DFT results

[PBE+D3(BJ)] Bi2Sb2SeS3Te2 [Pm], sheet, 2 layers (remark: doubtful): ionization potential (IP) = 5.42 eV
[optB88-vdW] rhombohedral PbSnTe₃ (11-20) [#160], 8.7 Å thick film: ionization potential (IP) = 4.54 eV